PBE0-D3(BJ)/SMD//B3LYP-D4 gives hydrolytic Si–N scission by liquid H2O in a Si(NHSiH3)2F-NHSiH3 cluster representing silicon nitride (neat H₂O, 3 added explicit H₂O, associative route other than the lowest-lying one located) (remark: this method missed its lab check; ωB97M-V's Si-N barriers are far below those from measured etch rates) a Gibbs energy barrier at 25 °C (largest rise from the reactants or any minimum reached first) of 66.4 kJ/mol.